Simulation summary

When Ga2CuPtCa in P4/nmm, no. 129 is calculated with DFT-r2SCAN, the electron occupation of the 5d subshell per platinum atom is 9.1, the occupied Pt 5d band center relative to the Fermi level is -3.70 eV, the electron occupation of the 3d subshell per copper atom is 9.7, the occupied Cu 3d band center relative to the Fermi level is -3.40 eV, the electron occupation of the 4s subshell per gallium atom is 1.3 and the occupied Ga 4s band center relative to the Fermi level is -6.69 eV. When Al3ZnLi4 in P-4m2, no. 115 is calculated with DFT-r2SCAN, the lightness (L*) is 78, the CIELAB a* (+ red, − green) is -2, the b* (CIELAB color) is -7 and the chroma (C*ab) is 8. When K3V(O2)4 in I-42m is calculated with DFT-HSE06, the calculated energy gap is 3.06 eV. When HfNi3Zn9 in C2/m is calculated with DFT-r2SCAN, the density of states at the Fermi level with spin-orbit coupling is 0.35 per eV per atom and the binding energy per atom relative to free atoms (SOC included) is 2.76 eV/atom. We ran DFT-r2SCAN on In2ZnPt9 in P4/mmm, no. 123 and found that its volume-normalised absorption cross-section of a small spherical particle in water over 400–700 nm is 12 μm²/μm³ and its volume-normalised absorption cross-section of a small spherical particle in water over 700–1350 nm is 4.7 μm²/μm³. When SnY4AsSe2 in P2/m, no. 10 is calculated with r²SCAN+rVV10, the volume-normalised absorption cross-section of a small spherical particle in water over 400–700 nm is 14 μm²/μm³ and the volume-normalised absorption cross-section of a small spherical particle in water over 700–1350 nm is 9.4 μm²/μm³. When RuTaBaAs2 in I-4m2, no. 119 is calculated with DFT-r2SCAN, the real part of the dielectric constant at a wavelength of 633 nm is 6.9 and the ε2 at 633 nm is 9.6. When C10H18P2Pb in C2/c is calculated with r²SCAN+rVV10, the electron m* (∥ b) is 0.34 m0, the conduction-band effective mass along c is 0.70 m0 and the electron effective mass m* parallel to the reciprocal axis a* is 7.3 m0. When CuAu6Sn in P4/mmm is calculated with DFT-r2SCAN, the ε″ (interband, 3 eV) is 8.5 and the ε″ (interband, 5 eV) is 5.7. When CaInF3 in R3m is calculated with DFT-r2SCAN, the incompressibility is 38 GPa. When SrMgRh in P-62m is calculated with DFT-r2SCAN, the electric field gradient Vzz at Sr is -2.94 ×10²¹ V/m², the EFG asymmetry parameter η at the Sr site is 0.07, the Sr NQCC (absolute value) is 21.7 MHz, the highest zero-field quadrupole resonance frequency of the Sr nuclei is 3.62 MHz, the electric field gradient Vzz at Mg is -0.74 ×10²¹ V/m² and the EFG asymmetry parameter η at the Mg site is 0.09. We ran DFT-r2SCAN on Ga4AuCa5 in P4/mmm, no. 123 and found that its 3d-projected local density of states at the Fermi level per eV per calcium atom is 0.36, its 5d-projected local density of states at the Fermi level per eV per gold atom is 0.047, its 4s-projected local density of states at the Fermi level per eV per gallium atom is 0.042 and its 4p-projected local density of states at the Fermi level per eV per gallium atom is 0.50. We ran DFT-r2SCAN on La2NiZn in P21/m and found that its average La Bader charge is 1.07 e, its average Ni Bader charge is -1.24 e and its average Zn Bader charge is -0.91 e. We ran DFT-r2SCAN on Y2ScS3 in P-3m1 and found that its ε″ (interband, 0.5 eV) is 15, its ε″ (interband, 0.75 eV) is 5.2, its ε″ (interband, 1 eV) is 2.8, its ε″ (interband, 1.25 eV) is 2.0, its ε″ (interband, 1.5 eV) is 1.6 and its ε″ (interband, 2 eV) is 1.4. When potassium dititanate (K2Ti2O5) in C2/m, no. 12 is calculated with r²SCAN shifted to the HSE06 gap, the direct absorption onset at α = 1 μm⁻¹ is 5.10 eV, the calculated onset energy in excess of the band gap Eg is 0.05 eV, the direct absorption onset at α = 10 μm⁻¹ is 5.46 eV, the 589 nm absorption coefficient due to k-conserving transitions is 0.00 per μm and the ideal solar cell efficiency for a 0.5 μm thick absorber with direct absorption only is 0.0 %. We ran r²SCAN+rVV10 on C16H14INO in P21 and found that its shortest H–O distance is 0.99 angstrom, its shortest C–H distance is 1.08 angstrom, its smallest carbon–carbon separation d_min is 1.21 angstrom, its shortest C–N distance is 1.33 angstrom, its shortest C–O distance is 1.41 angstrom and its shortest C–I distance is 2.10 angstrom. When CaNi2FeP3O12 in Imma, no. 74 is calculated with r²SCAN+U shifted to the HSE06 gap, the direct absorption onset at α = 1 μm⁻¹ is 3.51 eV, the calculated onset energy in excess of the band gap Eg is 0.09 eV, the direct absorption onset at α = 10 μm⁻¹ is 3.84 eV, the 589 nm absorption coefficient due to k-conserving transitions is 0.00 per μm and the ideal solar cell efficiency for a 0.5 μm thick absorber with direct absorption only is 1.3 %. We ran r²SCAN+rVV10 on Au4MgBa2Sb3 in P-4m2, no. 115 and found that its volume-normalised absorption cross-section of a small spherical particle in water over 400–700 nm is 16 μm²/μm³ and its volume-normalised absorption cross-section of a small spherical particle in water over 700–1350 nm is 6.8 μm²/μm³. We ran DFT-r2SCAN on Ni4Co2Sr3P6 in Immm, no. 71 and found that its average Sr Bader charge is 1.42 e, its average Co Bader charge is 0.20 e, its average Ni Bader charge is 0.09 e and its average P Bader charge is -0.84 e. We ran DFT-r2SCAN on Y2NiRh in P21/m and found that its second-order elastic constant C46 is 1.9 GPa. When YAgNa2Br6 in R3, no. 146 is calculated with r²SCAN+rVV10 shifted to the HSE06 gap, the refractive index n (λ → ∞) is 1.84, the high-frequency dielectric constant is 3.38, the index of refraction at 589 nm is 1.88, the birefringence Δn at long wavelengths is 0.002, the optical birefringence at 589 nm is 0.003 and the Abbe coefficient is 28. We ran DFT-r2SCAN on Ni4YLa in F-43m, no. 216 and found that its ε″ (interband, 0.5 eV) is 70, its ε″ (interband, 0.75 eV) is 65, its ε″ (interband, 1 eV) is 65, its ε″ (interband, 1.25 eV) is 48, its ε″ (interband, 1.5 eV) is 28 and its ε″ (interband, 2 eV) is 24. When Rb4Ag2BiAs in Amm2 is calculated with DFT-HSE06, the calculated energy gap is 1.56 eV. When ZrHfGe2 in Pmc2_1, no. 26 is calculated with DFT-r2SCAN, the reflectivity for light of wavelength 450 nm is 45 %, the reflectivity for light of wavelength 550 nm is 48 %, the reflectivity for light of wavelength 633 nm is 51 % and the reflectivity for light of wavelength 650 nm is 52 %.